NbMo<sub>2</sub>Se<sub>4</sub>Te<sub>2</sub> (P3m1, #156)
functional: r2SCAN+rVV10
formation energy: -0.7 eV/atom

Hf<sub>3</sub>B<sub>2</sub> (P4/mbm, #127)
functional: OFR2
formation energy: -0.5 eV/atom

Fr<sub>2</sub>PtF<sub>5</sub> (P4/mmm, #123)
functional: r2SCAN+rVV10
remark: doubtful: it includes the strain energy of another functional's geometry
formation energy: -2.3 eV/atom

MnFe<sub>3</sub>Al<sub>2</sub> (Cmmm, #65)
functional: DFT-PBEsol
formation energy: -0.2 eV/atom

FeCdIn<sub>5</sub> (Ama2, #40)
functional: PET-OMat-S (machine-learned potential)
formation energy: 0.1 eV/atom

Ag2InGaSe4 (I-4)
functional: SOGGA
formation energy: -0.3 eV/atom

Li7Au2 (P-31m)
functional: SevenNet-l3i5 (machine-learned potential)
formation energy: -0.3 eV/atom

HgAl<sub>2</sub>O<sub>4</sub> (P-42m, #111)
functional: MS-PBEl
formation energy: -2.1 eV/atom

Au<sub>2</sub>In<sub>4</sub>Sn (I4mm, #107)
functional: PET-OMAD-S (machine-learned potential)
formation energy: -0.1 eV/atom

LuSc2ZnN (P4/mmm)
functional: MACE-MPA-0 (machine-learned potential)
formation energy: -1.0 eV/atom

C<sub>2</sub>H<sub>6</sub>Hg (P2<sub>1</sub>/c, #14)
functional: MACE-MPA-0 (machine-learned potential)
remark: doubtful: it includes the strain energy of another functional's geometry
formation energy: -0.1 eV/atom

HfMoW2Si4 (Pmmm)
functional: PET-OMat-S (machine-learned potential)
formation energy: 0.0 eV/atom

Cr<sub>3</sub>Si (Fm-3m, #225)
functional: DFT (LDA)
formation energy: -0.2 eV/atom
measured: Cr3Si (Pm-3n): formation enthalpy = -30 kcal/mol (298 K)

K2HgF6 (Fm-3m)
functional: DFT (LDA)
formation energy: -1.9 eV/atom

Ti2MnF9 (P-3m1)
functional: DFT-HSE06
formation energy: -3.4 eV/atom

ZnIr2Ge (Fm-3m)
functional: RPA@PBEsol
remark: doubtful: it includes the strain energy of another functional's geometry
formation energy: -0.2 eV/atom

YMnCuP<sub>2</sub> (I-4m2, #119)
functional: MACE-MPA-0 (machine-learned potential)
remark: not the ground state
formation energy: -0.7 eV/atom

SrNi<sub>2</sub>P<sub>2</sub> (I4/mmm, #139)
functional: WC
remark: doubtful: it includes the strain energy of another functional's geometry
formation energy: -0.8 eV/atom

CaFePtSi2 (I-4m2)
functional: SevenNet-l3i5 (machine-learned potential)
formation energy: -0.7 eV/atom

Sn<sub>2</sub>H<sub>6</sub>Cl<sub>5</sub>SeTa (Cmc2<sub>1</sub>, #36)
functional: DFT (LDA)
remark: doubtful: it includes the strain energy of another functional's geometry
formation energy: -0.5 eV/atom

V<sub>4</sub>CrIr<sub>5</sub> (P4/mmm, #123)
functional: MACE-MPA-0 (machine-learned potential)
formation energy: -0.4 eV/atom

HfAl4C5 (R-3m)
functional: DFT-PBEsol
formation energy: 0.2 eV/atom

SnGe5Si2 (Pmm2)
functional: DFT-r2SCAN
formation energy: 0.0 eV/atom

TcAgF6 (R-3)
functional: DFT (LDA)
remark: doubtful: it includes the strain energy of another functional's geometry
formation energy: -1.9 eV/atom

SrAu<sub>4</sub>Sb<sub>2</sub> (R-3m, #166)
functional: BEEF-vdW
remark: doubtful: it includes the strain energy of another functional's geometry
formation energy: -0.3 eV/atom

MgCdHg<sub>2</sub>Se<sub>4</sub> (P3m1, #156)
functional: DFT-PBEsol
formation energy: -0.5 eV/atom

MoCo<sub>2</sub>Ni (P4/mmm, #123)
functional: DFT-PBEsol
formation energy: 0.0 eV/atom

HgZnSeTe (P-4m2)
functional: DFT-PBEsol
formation energy: -0.3 eV/atom

SrAu<sub>3</sub>Ge (P4/nmm, #129)
functional: PBEsol+D3(BJ)
remark: doubtful: it includes the strain energy of another functional's geometry
formation energy: -0.5 eV/atom

Bi2SSe2 (R3m)
functional: vdW-DF2
formation energy: -0.4 eV/atom

Hg2Zn2SSe3 (R3m)
functional: DFT-r2SCAN
formation energy: -0.5 eV/atom

Pb<sub>3</sub>GeTeSSe<sub>2</sub> (C2/m, #12)
functional: DFT-r2SCAN
formation energy: -0.5 eV/atom